Within r2SCAN+rVV10, CuGeAsTe (R3m) is found to have a κ-weighted median phonon MFP (r2SCAN, BTE, 300 K) of 64.7 nm and a 4-phonon to total scattering rate ratio for heat-carrying modes (phonon BTE, r2SCAN, 300 K) of 12.2 %.
Within r2SCAN, the (001) surface of Ba7Bi3O2 (I4/mmm) is found to have a surface energy σ of 0.33 J/m².
Within r2SCAN, RuSn (P2₁3) is found to have a V/N of 17.1 A^3/atom.
Within HSE06, K₃Tl(TeO₃)₂ (P-3) is found to have a V/N of 21.2 A^3/atom.
Within r2SCAN, double perovskite Ba₂ScNbO₆ (Fm-3m) is found to have an E_f of -3.43 eV per atom.
Within r2SCAN, ScCrOSe₂ (Pnma) is found to have a G-modulus of 24 GPa and a Young's modulus of 64 GPa.
Sc₅AsSe₅ (C2/m) was studied in r2SCAN, where its magnetization M equals 0.00 μB/atom.
BeSiSb₂(1 1 1) (I-42d) was studied in r2SCAN (remark: may be polar), where its surface energy σ equals 0.89 J/m².
HgBeSe2 (I-42d) (temperature: 300, mass of: Hg, mass: 112.4) was studied in Boltzmann equation in r2SCAN, with Hg's mass set to 112.4, where its off-diagonal share of the phonon thermal conductivity at 300 K from r2SCAN Boltzmann transport with one atomic species assigned a different mass equals 7.00 %, its r2SCAN BTE 4ph share of heat-carrying phonon scattering at T = 300 K with mass substitution on one element equals 25.0 %, its mean free path Λ50 at which the normalized cumulative κ_lat reaches 0.5 (r²SCAN BTE, one element's mass modified, T = 300 K) equals 73.4 nm, its lattice thermal conductivity along the a axis at 300 K from the Boltzmann transport equation in r2SCAN with the atomic mass of one element changed equals 2.16 W/m·K, its r2SCAN lattice thermal conductivity κ_lat in the b direction at 300 K from the Boltzmann transport equation with one element's mass altered equals 2.16 W/m·K and its κph ∥ c (300 K, phonon BTE, DFT-r2SCAN, modified mass for one element) equals 1.96 W/m·K.
Sr₂YOsO₆ (P2₁/c) was studied in r2SCAN, where its E_f equals -2.75 eV per atom.
Within r2SCAN, RuBe₄(1 0 0) (Cmcm) is found to have a work function of 5.03 eV.
Sr2PCl (R-3m) (temperature: 300, mass of: Sr, mass: 40.1) was studied in Boltzmann equation in r2SCAN+rVV10, with Sr's mass set to 40.1, where its orientation-averaged phonon thermal conductivity at 300 K from the Boltzmann transport equation using r²SCAN and a modified mass for one element equals 3.04 W/m·K, its lattice thermal conductivity along the most conductive direction at 300 K (BTE, r2SCAN, atomic mass of one element changed) equals 3.46 W/m·K, its κ_lat along the lowest-conductivity axis (T = 300 K, BTE, r²SCAN, mass of one atomic species changed) equals 2.20 W/m·K, its κ_lat anisotropy ratio (max/min) at 300 K from the r2SCAN phonon BTE with mass substitution on a single element equals 1.57, its direction-averaged κL at 300 K without isotope scattering (r2SCAN phonon BTE, modified atomic mass for one element) equals 3.08 W/m·K and its mean phonon Γ/ω at 300 K (r2SCAN BTE, atomic mass of one species altered) equals 2.33 %.